## Co4Al4Si3Ge (I4mm)
DFT-PBEsol results
mean atomic volume: 13 Å³/atom